Calculated properties

Task: estimate the r2SCAN+rVV10//rev-vdW-DF2 result for Ru(CO)5(ads) on H-precovered Ru(0001) with an H areal density of 7.5 × 10^14 cm⁻² (cell cross-section 1.59 nm^2) (remark: the same calculation in rev-vdW-DF2 missed its lab check on clean surfaces; a ligand is bound by another atom than usual; it may split as it lands).
Answer: adsorbate binding energy (negative = attractive) -4.44 eV

Task: estimate the RPBE//rev-vdW-DF2 result for the reaction CH2CH* → CH2C* + H* on Ir(211) (remark: not checked against measurements).
Answer: reaction energy with each species adsorbed separately -0.07 eV

Q: What does rev-vdW-DF2 give for the band of the O-H stretch of weakly hydrogen-bonded OH bonded to Si (the lower in wavenumber of 2 such; one mode per cell) at the reacting site before the step O-HfCl3* + NH3 → O-HfCl2(NH2)* + HCl (earlier: HfCl4 binds at O-H and loses Cl as HCl) on α-cristobalite SiO2(101) with 4.9 single silanols per nm² (1.6 nm² cell) (remark: such values missed their lab check in r2SCAN+rVV10)?
A: The harmonic vibrational wavenumber ν̃ is 3487 cm⁻¹.

Task: estimate the r2SCAN result for an O atom (bonded to 4 In; 3.78 Å from the defect) at interstitial H (charge -1; as a hydroxyl; nearest metals Zn at 2.5 Å, In at 2.6 Å, In at 2.8 Å, In at 2.9 Å and In at 2.9 Å) in a-InZnO (In:Zn = 5:1) (remark: not checked against measurements; a learned potential made the glass; it may ionize in a larger cell; metals trap two of the electrons, and in HSE06 such forms are almost never as stable as charge +1; includes a lasting rearrangement of the glass; without the cell's charged background, about 0.2 eV higher per unit of positive charge; with the core hole its sign may differ).
Answer: initial-state O 1s core-level binding energy shift relative to the O average in the defect-free film 0.26 eV and initial-state O 1s core-level binding energy shift relative to the same atom in the defect-free structure -0.02 eV

Q: What does r2SCAN give for C at the O position paired with a H interstitial defect in bixbyite indium(III) oxide in #206 (charge -1, C1 symmetry, local vibrational mode: the 4th highest of 4, a bend or wag of H across its bond to C)?
A: The change in harmonic wavenumber when the defect's carbon-12 atom is replaced by carbon-13 is -3.8 cm⁻¹.

Q: What does PBEsol give for the superlattice intrinsic stacking fault on (1 1 1) with displacement vector 1/3[-1 -1 2] in L12 Al3Lu (remark: not checked against measurements)?
A: The stacking fault energy is 0.171 J/m².

Q: What does RPBE-D3//r2SCAN+rVV10 give for SiI4 adsorbed on β-Si3N4(0001) with 6.0 NH2 and 6.0 NH per nm² (coverage 0.67 per nm², intact) (remark: not checked against measurements)?
A: The electronic adsorption energy ΔE_ads, exothermic negative is -0.58 eV.

Task: estimate the HSE06 on r2SCAN geometries result for an In atom (bonded to 5 O; 3.37 Å from the defect) at interstitial H (charge +1; as a hydroxyl; nearest metals Zn at 2.4 Å, In at 2.6 Å, In at 2.7 Å, Ga at 2.9 Å and In at 3.4 Å) in low-density amorphous InGaZnO4 (5.53 g/cm³) (remark: such values missed their lab check, which had only other elements; a learned potential made the glass; includes a lasting rearrangement of the glass).
Answer: ¹¹⁵In NMR quadrupolar coupling parameter C_Q 185 MHz

Task: estimate the HSE06 at r2SCAN's lattice result for C at the O position paired with N at the O position in monoclinic hafnia in #14 (charge +3, at a 3-fold site of O, C1 symmetry, local vibrational mode: the only one, mainly a stretch of N-C) (remark: its lab check passed, but had no case like this).
Answer: ω_harm 2142 cm⁻¹

Task: estimate the r2SCAN molecular dynamics result for a recoiling C atom in SiC in F-43m (bonded to 4 Si, 184-atom cell at 0 K, kicked along [0.17 -1 0.01], 48° from pointing at a bonded neighbour, on a line that passes 0.7 Å from the C atom 4.3 Å ahead, one trajectory after a recoil of 20.6 eV).
Answer: number of surviving C vacancies 1, number of surviving Si vacancies 0.00, final count of defect atoms (interstitials + shifted atoms + antisites) 2, number of same-species replacements 0.00 and final displacement of the primary knock-on atom 3.5 Å

Q: What does r2SCAN+rVV10 give for HfO2:Al,Sc (Pbcn, cation fractions 3.12% Al and 3.12% Sc, compensating V_O on 1.56% of O sites) (σ = 0, single SQS configuration, Hf30AlScO63) (remark: not checked against measurements)?
A: The theoretical E_gap (counting any defect levels) is 4.32 eV.

Task: estimate the rev-vdW-DF2 result for BBr* on W(110) (remark: this method missed its lab check).
Answer: formation energy relative to BH3(g), HBr(g) and H2(g) -2.66 eV